Simulation summary

triiron aluminide in Fm-3m (under biaxial strain of -1% in the (001) plane) was studied in SCAN, where its magnetic moment per atom equals 1.9 μB per atom. In experiments on unstrained Fe3Al (Fm-3m), the saturation moment per atom is 1.3 μB. Within DFT (PBEsol), MnPd5 in P-62m (+2.25% shear, axes [1-100] and [11-20]) (remark: not the ground state) is found to have a magnetic moment per atom of 0.8 μB per atom.